* tetragonal SnMgP$_{2}$ (#122), (110) surface plane: r2SCAN (remark: about 0.4 eV less on a face of like energy) semilocal ionization energy 5.61 eV, depth of the conduction band minimum below the vacuum level in semilocal DFT 3.82 eV